Computed values

AgSbSe3 (C2/m, no. 12), neutral V_Sb, 30-atom cell, from the pure elements by r2SCAN+D3(BJ) (remark: doubtful: it includes the strain energy of another functional's geometry) → defect formation energy 1.94 eV